crystal & case & theory & remark & quadrupole coupling constant C_Q of ¹¹⁵In [MHz] \\
\hline
a-InGaZnO4 (low density, 5.24 g/cc) & In atom (bonded to 5 O; 2.63 Å from the defect) at an O vacancy (charge +2; the missing O was bonded to 1 In and 2 Ga; nearest metals Ga at 1.9 Å, Ga at 2.0 Å, In at 2.6 Å, In at 3.0 Å and Zn at 3.5 Å) & HSE06 on r2SCAN geometries & such values missed their lab check, which had only other elements; a learned potential made the glass & 167 \\